Simulation summary

Formula & Space group & System & Functional & Remark & Result \\
\hline
Zr2BiO2 & I4/mmm, no. 139 & - & SevenNet-l3i5 (machine-learned potential) & - & elastic constant C44 38.25 GPa; Poisson's ratio (Hill average) 0.283; longitudinal speed of sound in a polycrystal 3.893 km/s; transverse speed of sound in a polycrystal 2.143 km/s; elastic Debye temperature 276.0 K \\
SnGe2Si4 & Imm2 & neutral Si vacancy (site 7 of 8), 28-atom cell, from the pure elements & optB88-vdW & doubtful: it includes the strain energy of another functional's geometry & formation energy 1.7 eV \\
Zr3Ti5Cd4Au4 & Pm & - & PET-OMat-S (machine-learned potential) & - & formation energy -0.2 eV per atom \\
LaOsGe3 & I4mm, no. 107 & Sn substitutional on Ge (SnGe) (6-fold site), 16.7% Sn doping & DFT (r2SCAN) & - & density of states within about 0.4 eV of the Fermi level 0.367 states/eV per atom \\
TlCuHfS3 & Cmcm & - & hybrid DFT (HSE06) & - & theoretical smallest direct gap 1.801 eV \\
SrCaLa2In4 & R-3m, no. 166 & Ga substitutional on In (GaIn) (14-fold site), sublattice concentration 1/16 & DFT (PBEsol) & - & density of states within about 0.4 eV of the Fermi level 0.698 states/eV per atom \\
Co3Ga2Al2 & R-3m, no. 166 & (0001) surface plane, 6.4 Å thick layer & PET-OMat-S (machine-learned potential) & - & surface energy 1.2 J/m² \\
Hf3ZrBi2P2 & P3m1, no. 156 & Ta substitutional on Zr (TaZr), sublattice concentration 1/4 & DFT (r2SCAN) & - & lattice constant a 3.838 Å; lattice constant c 13.33 Å; mean distance from the doped site to its 3 nearest neighbours 2.503 Å; change in volume per atom -0.860 % \\
CV2 & - & (110) film, about 7 Å thick & DFT (PBEsol) & - & density of states within about 0.2 eV of the Fermi level 0.959 states/eV per atom \\
InGa5Sb6 & P2, no. 3 & Sn substitutional on Sb (SnSb) (next to 3 Ga and 1 In), sublattice concentration 1/12 & AM05 & - & theoretical gap between filled and empty levels 0.000 eV \\
Na3BrI2 & Immm, no. 71 & neutral I on the Br site (IBr), vs. pure elements, 30 atoms/cell & hybrid DFT (HSE06) & doubtful: it includes the strain energy of another functional's geometry & formation energy 0.5 eV \\
ordered In0.4Al0.6Sb & Imm2, no. 44 & (100) surface plane, 8.9 Å thick layer & rev-vdW-DF2 & - & electron affinity 4.1 eV \\
Ba4Sr3Ca2 & C2/m & (010) surface, 13.3 Å film & optB88-vdW & - & density of states within about 0.2 eV of the Fermi level 1.439 states/eV per atom \\
Ga7AlN5P3 & P3m1 & O substituting for N (site 5 of 5), 1 in 15 & vdW-DF2 & doubtful: it includes the strain energy of another functional's geometry & substitution energy -2.2 eV \\
Cs2TaBr6 & Fm-3m & neutral Cs vacancy, 36-atom cell, from the pure elements & DFT (r2SCAN) & - & formation energy 2.7 eV \\
Föppl-structure LiO & - & Br substitutional on Li (BrLi) (site 2 of 2), sublattice concentration 1/16 & DFT (PBEsol) & - & lattice constant c 7.769 Å; mean distance from the doped site to its 6 nearest neighbours 2.389 Å; change in volume per atom 13.67 % \\